Calculated properties

Crystal & Symmetry & Case & Theory & Remark & Result \\
\hline
TaWMoAs3 & R3, no. 146 & - & DFT-PBEsol & - & phonon-limited resistivity at 300 K 20 μΩ cm \\
Ta2VC2 & R-3m, no. 166 & - & DFT-r2SCAN & - & energy of formation -0.7 eV/atom \\
LuPtGe3 & I4mm & - & DFT-r2SCAN & - & energy of formation -0.5 eV/atom \\
In4N3P & Cm & - & DFT-HSE06 & doubtful: it includes the strain energy of another functional's geometry & energy of formation 0.1 eV/atom \\
CV2 & P-3m1, no. 164 & -1.2% [11-20] uniaxial strain & GFN1-xTB (tight binding) & - & energy relative to the unstrained cell 0.744 meV/atom; uniaxial stress, positive in tension -2.407 GPa \\
RbPbIrH6 & P3m1 & on the lattice of CsPbIrH6 & DFT-PBEsol & - & static permittivity 19 \\
CsAuO2 & Cmcm, no. 63 & - & r2SCAN+D3(BJ)-ATM & - & volume 24 Å³/atom \\
Mg2AgGaTe4 & I-42m, no. 121 & - & PET-OMAD-S (machine-learned potential) & - & energy of formation -0.5 eV/atom \\
TiTa4Mo & C2/m & - & PET-OMat-S (machine-learned potential) & - & bulk modulus 178 GPa \\
Cd3SSeTe & Imm2 & - & revTPSS & - & energy of formation -0.5 eV/atom \\
ordered Hf0.5Zr0.5S2 & P2/m, no. 10 & - & vdW-DF3-opt2 & doubtful: it includes the strain energy of another functional's geometry & energy of formation -1.7 eV/atom \\
WCo3In2 & P4/mmm, no. 123 & - & AM05 & - & density of states within about 0.2 eV of the Fermi level 0.910 states/eV per atom \\
RuIn3 & P42/mnm, no. 136 & +1.6% [110] uniaxial strain & HISS & - & volume 22 Å³/atom \\
RuNiSn4 & R-3m & - & DFT-PBEsol & without LO-TO splitting & top optical phonon 183 cm-1 \\
Nb2Pd & P4/nmm, no. 129 & - & DFT-HSE06 & - & calculated band gap 0.0 eV \\
AuGa & P63/mmc & on the lattice of AuSn & DFT-PBEsol & - & resistivity times mean free path, ρλ (in the basal plane) 9.965 10⁻¹⁶ Ω m²; resistivity times mean free path, ρλ (along c) 11.27 10⁻¹⁶ Ω m² \\